Computed values

Nb<sub>2</sub>PtNi<sub>3</sub> (space group Pmm2) by OFR2 (remark: doubtful: it includes the strain energy of another functional's geometry) → E<sub>f</sub> -0.37 eV/atom
Ni<sub>2</sub>MnFe (space group Pmm2) by vdW-DF-cx → magnetic moment per atom 1.26 μ_B/atom
Mo<sub>2</sub>CrPdN (space group P4/mmm) by TPSS → magnetic moment per atom 0.24 μ_B/atom
NbIr<sub>2</sub>Co (space group P4/mmm) by r2SCAN meta-GGA → density of states N(E) averaged over approximately E<sub>F</sub> ± 0.2 eV 0.449 states/eV per atom, average v<sub>F</sub> 5.171 10⁵ m/s, shear modulus (VRH average) 184.3 GPa, Young's modulus E in the Hill approximation 460.9 GPa, elastic constant C<sub>11</sub> 498.7 GPa, elastic constant C<sub>12</sub> 197.5 GPa
FeCo<sub>2</sub>S<sub>4</sub> (space group C2/m) by GGA-PBEsol → K<sub>0</sub> 121 GPa
Fe<sub>3</sub>Ni<sub>5</sub> (space group P4/mmm) by GGA-PBEsol → mean atomic volume 10.6 A^3/atom
CO<sub>2</sub>-III by RPA@r2SCAN → E<sub>f</sub> -1.37 eV/atom
CuCPS (space group R3m) by AM05 → calculated E<sub>g</sub> 0.40 eV
NbCo<sub>2</sub>Fe (space group P4/mmm) by GGA-PBEsol (remark: not the ground state) → density of states N(E) averaged over approximately E<sub>F</sub> ± 0.2 eV 0.875 states/eV per atom, average v<sub>F</sub> 3.127 10⁵ m/s, spin polarization near the Fermi level -24.76 %, shear modulus (VRH average) 76.05 GPa, Young's modulus E in the Hill approximation 203.9 GPa, elastic constant C<sub>11</sub> 278.5 GPa
Mn<sub>3</sub>Pd<sub>3</sub>Pt<sub>2</sub>Ni<sub>2</sub> (space group P4mm) by PET-OMat-S (machine-learned potential) (remark: without LO-TO splitting) → maximum zone-center phonon frequency (no LO-TO splitting) 252 cm-1
CaLaSe<sub>2</sub> (space group P4/mmm), (001) in-plane biaxial strain of +1.5% by DFT-LDA → density of states N(E) averaged over approximately E<sub>F</sub> ± 0.2 eV 0.304 states/eV per atom, average v<sub>F</sub> 8.088 10⁵ m/s, ΔE vs. the undeformed cell 6.562 meV per atom, mean in-plane stress σ<sub>∥</sub> (positive = tensile) 2.582 GPa
Cs2PtC6N6 (space group P-31m) by sX-LDA → calculated E<sub>g</sub> 6.89 eV
Nb8Ni3Au (space group C2/m) by HSE06 hybrid DFT → calculated E<sub>g</sub> 0.00 eV
LiTiIrSi (space group F-43m) by SCAN+rVV10 → mean atomic volume 12.9 A^3/atom
BaEuAg<sub>2</sub>Cu<sub>2</sub>Ge<sub>4</sub> (space group C222), uniaxially strained by +1% along [001] by HISS → calculated E<sub>g</sub> 0.00 eV
CdGaSiN<sub>3</sub> (space group Cc) by MACE-MPA-0 (machine-learned potential) → mean atomic volume 12.0 A^3/atom
MgPb<sub>3</sub>Sn<sub>2</sub>S<sub>6</sub> (space group P3m1), (0001) plane strained biaxially by -1.5%, remaining dimensions unchanged by PBE0 (remark: doubtful) → calculated direct band gap 0.926 eV
Nb<sub>2</sub>VSi<sub>2</sub> (space group P4/mbm) by DFT-LDA → calculated E<sub>g</sub> 0.00 eV
ordered Sn<sub>0.5</sub>Ge<sub>1.5</sub>O<sub>3</sub> (space group R3) by DFT-LDA (remark: doubtful: it includes the strain energy of another functional's geometry) → E<sub>f</sub> -1.70 eV/atom
AlAsSSe3 (space group P1), +1.6% uniaxial strain along [010] by GW (G0W0 from r2SCAN) → calculated direct band gap 2.643 eV
La<sub>2</sub>Sn<sub>2</sub>O<sub>7</sub> pyrochlore by GW (G0W0 from r2SCAN) → calculated E<sub>g</sub> 4.66 eV; vs measured: optical gap = 3.93 eV (cubic, hydrothermal powder, 13 nm crystallites, from absorption edge, UV-vis diffuse reflectance)
ScSiIO<sub>6</sub> (space group P312) by M05 → calculated direct band gap 3.747 eV, median optical transition energy 7.363 eV
TmCsTe<sub>2</sub> (space group R-3m) by HSE06 hybrid DFT → magnetic moment per atom 0.50 μ_B/atom
Zr2N2O (space group C2/m) by CHGNet 0.3.0 (machine-learned potential) → mean atomic volume 12.5 A^3/atom